First-principles data

According to DFT (PBEsol), a free-standing 2D crystal of Zr2TiSnS5Se3 has a mixing enthalpy ΔH_mix with respect to Zr2Sn2S5Se3 and Zr2Ti2S5Se3 in the same 2D structure of 12.86 meV per atom.